Simulation summary

compound & symmetry & theory & result \\
\hline
LiAl3CO3 & #36 & r2SCAN meta-GGA & formation energy -2.25 eV per atom \\
monoclinic Cu2SiS3 & Cc & r2SCAN, averaged at 300 K & mean hole mass 1.23 mₑ \\
thallium vanadium oxide (Tl3V5O14) & #157 & r2SCAN meta-GGA & calculated band gap 2.09 eV \\
Ag2CdGeSe4 & I-4 & r2SCAN+rVV10 & formation energy -0.35 eV per atom \\